DFT results

According to HSE06 hybrid DFT, Zr2AgAl (space group Cmmm) has a mean density of states in a window of roughly ±0.4 eV centred on E_F of 0.644 states/eV per atom.
According to r2SCAN meta-GGA, YAgZn (space group P-6m2) has a mean density of states in a window of roughly ±0.4 eV centred on E_F of 0.679 states/eV per atom, an isotropically averaged Drude plasma energy of 5.354 eV, an intraband plasma frequency ω_p (E ∥ ab) of 5.414 eV, a Drude ħω_p (c-axis component) of 5.233 eV, a product of resistivity and electron mean free path, averaged over directions of 10.26 10⁻¹⁶ Ω m² and a ρ_0λ within the basal plane of 10.76 10⁻¹⁶ Ω m².
At the HSE06 hybrid DFT level, In₃Sc₆CdMg₂ (space group C2/m) (biaxially strained by +2.4% in the (100) plane) shows a mean density of states in a window of roughly ±0.4 eV centred on E_F of 0.614 states/eV per atom, a strain energy of 9.358 meV atom⁻¹ and an avg. in-plane stress (+ = tension) of 2.651 GPa.
According to r2SCAN meta-GGA, SnAuSb (space group P2₁3) (remark: doubtful) has a mean density of states in a window of roughly ±0.4 eV centred on E_F of 0.378 states/eV per atom.
According to rVV10, PtSnHf₂Te₈ (space group P3m1) has a mean density of states in a window of roughly ±0.4 eV centred on E_F of 0.379 states/eV per atom, a G_H of 15.57 GPa, a Hill-averaged Young's modulus of 40.62 GPa, an elastic stiffness constant C11 of 77.00 GPa, an elastic stiffness constant C12 of 27.40 GPa and an elastic stiffness constant C13 of 19.23 GPa.
At the PBEsol+SOC level, ZnNiFe₂N (space group P4/mmm) shows a mean density of states in a window of roughly ±0.4 eV centred on E_F of 0.804 states/eV per atom, a maximum local spin moment of 2.049 Bohr magnetons and a max. abs. orbital moment on a single atom of 0.017 Bohr magnetons.
According to r2SCAN meta-GGA, CdTa3B8 (space group P6/mmm) has a mean density of states in a window of roughly ±0.4 eV centred on E_F of 0.252 states/eV per atom.
At the DFT-LDA level, PdCuAu₆Sc₄ (space group I4mm) shows a mean density of states in a window of roughly ±0.4 eV centred on E_F of 0.398 states/eV per atom.
At the mBEEF level, HfTi4NbN6 (space group P4/mmm) shows a mean density of states in a window of roughly ±0.4 eV centred on E_F of 0.422 states/eV per atom.
According to r2SCAN+SOC, BaLaZn3In (space group P3m1) has a mean density of states in a window of roughly ±0.4 eV centred on E_F of 0.665 states/eV per atom.
According to rVV10, Nb₂TiPtS₈ (space group P3m1) (biaxially strained by +2.4% in the (0001) plane) has a mean density of states in a window of roughly ±0.4 eV centred on E_F of 0.479 states/eV per atom, a strain energy of 11.97 meV atom⁻¹ and an avg. in-plane stress (+ = tension) of 3.835 GPa.
At the SOGGA level, W₂ReV₃P₆ (space group P3̄1m) shows a mean density of states in a window of roughly ±0.4 eV centred on E_F of 0.424 states/eV per atom and an excess enthalpy over a mechanical mixture of P3̄m1 VWP₂ and P3̄m1 VReP₂ of -8.474 meV atom⁻¹.
According to rVV10, AuPSe₂ (space group P1) has a mean density of states in a window of roughly ±0.4 eV centred on E_F of 0.279 states/eV per atom and a maximum zone-centre vibrational frequency of the computational cell of 438.1 1/cm.
According to r2SCAN meta-GGA, Ti2O3 (space group C2/m) has a mean density of states in a window of roughly ±0.4 eV centred on E_F of 0.511 states/eV per atom.
At the mBEEF level, VW₃Si₂C₆ (space group P3m1) (at 10 GPa) shows a mean density of states in a window of roughly ±0.4 eV centred on E_F of 0.451 states/eV per atom.
At the r2SCAN meta-GGA level, SbTe₅ (space group P2/m) shows a mean density of states in a window of roughly ±0.4 eV centred on E_F of 0.413 states/eV per atom.
According to revTPSS, Al₂B₅N₆P (space group R3m) (biaxially strained by -1.5% in the (0001) plane) has a mean density of states in a window of roughly ±0.4 eV centred on E_F of 0.045 states/eV per atom.
According to SOGGA, Zn₄Cu₆VTa (space group I4/mmm) (at 20 GPa) has a mean density of states in a window of roughly ±0.4 eV centred on E_F of 0.441 states/eV per atom.
According to rVV10, Cu₂Si₂S₃O₃ (space group Pmm2) has a mean density of states in a window of roughly ±0.4 eV centred on E_F of 0.350 states/eV per atom, a spin polarisation in the vicinity of the Fermi level of -5.53 %, a maximum zone-centre vibrational frequency of the computational cell of 870.7 1/cm and a maximum local spin moment of 0.063 Bohr magnetons.
According to r2SCAN meta-GGA, W2Ti4C5Si (space group P3m1) (on the lattice of W2Mo4C5Si) has a mean density of states in a window of roughly ±0.4 eV centred on E_F of 0.482 states/eV per atom.
At the DFT-LDA level, L10 IrMn (space group P4/mmm) shows a mean density of states in a window of roughly ±0.4 eV centred on E_F of 1.085 states/eV per atom and a maximum local spin moment of 2.225 Bohr magnetons.
At the r2SCAN+rVV10 level, L12 Co₃Ta (space group Pm3̄m) shows a mean density of states in a window of roughly ±0.4 eV centred on E_F of 0.791 states/eV per atom.
According to HSE06+D3(BJ), Nb₃TeSe₈ (space group C2/m) has a mean density of states in a window of roughly ±0.4 eV centred on E_F of 0.341 states/eV per atom.
At the DFT (PBEsol) level, Zn₂Cu₄Y (space group I4/mmm) shows a mean density of states in a window of roughly ±0.4 eV centred on E_F of 0.417 states/eV per atom.
At the r2SCAN+SOC level, Ta4NbMo (space group Amm2) shows a mean density of states in a window of roughly ±0.4 eV centred on E_F of 1.133 states/eV per atom and an excess enthalpy over a mechanical mixture of Cmmm Nb₅Mo and Cmmm Ta₅Mo of -9.282 meV atom⁻¹.
At the r2SCAN+SOC level, Ga4AlP2N2Sb (space group Imm2) shows a mean density of states in a window of roughly ±0.4 eV centred on E_F of 0.086 states/eV per atom.
At the DFT (PBEsol) level, Ga₃Hg₃Sb₂AsTe₃ (space group Cm) (remark: doubtful: it relaxed to a cell whose proportions differ from the given one's by over 8%) shows a mean density of states in a window of roughly ±0.4 eV centred on E_F of 0.069 states/eV per atom and an excess enthalpy over a mechanical mixture of R3m HgGaSbTe and R3m HgGaAsTe of -1.075 meV atom⁻¹.
At the r2SCAN meta-GGA level, TaCrAs₂ (space group P3̄m1) shows a mean density of states in a window of roughly ±0.4 eV centred on E_F of 0.474 states/eV per atom, a maximum zone-centre vibrational frequency of the computational cell of 249.7 1/cm and a maximum local spin moment of 3.223 Bohr magnetons.
According to DFT (PBEsol), HfNb2Mo3N6 (space group P312) has a mean density of states in a window of roughly ±0.4 eV centred on E_F of 0.369 states/eV per atom, a G_H of 201.4 GPa, a Hill-averaged Young's modulus of 504.6 GPa, an elastic stiffness constant C11 of 518.1 GPa, an elastic stiffness constant C12 of 242.4 GPa and an elastic stiffness constant C13 of 197.8 GPa.
According to N12, Au₂SbSe (space group Cm) has a mean density of states in a window of roughly ±0.4 eV centred on E_F of 0.382 states/eV per atom.
According to MS-PBEl, AlB2 (space group P6/mmm) has a mean density of states in a window of roughly ±0.4 eV centred on E_F of 0.128 states/eV per atom.
At the r2SCAN meta-GGA level, TaNbC (space group Cm) shows a mean density of states in a window of roughly ±0.4 eV centred on E_F of 0.396 states/eV per atom, a maximum zone-centre vibrational frequency of the computational cell of 665.7 1/cm and an excess enthalpy over a mechanical mixture of P3̄1m Nb₂C and P3̄1m Ta₂C of -2.086 meV atom⁻¹.